{"formula": "Al6Ta2Nb", "sg": "C222", "xc": "MACE-MPA-0 (machine-learned potential)", "V/N [Å3/atom]": 16.7}
{"formula": "H2TiTeO6", "sg": "R-3", "xc": "MACE-MPA-0 (machine-learned potential)", "V/N [Å3/atom]": 8.9}